First-principles data

Q: What does TASK give for a Se vacancy with added F near the interface of amorphous HfO2 on monolayer WSe2 (1.6 Å into the monolayer WSe2 from interface 1) (remark: one site in one model; includes a wider rearrangement of the stack; its depth differs with its charge; the same calculation in HSE06 missed its lab check)?
A: The energy separation from the monolayer WSe2 VBM up to the (-1/-2) transition level is 1.30 eV.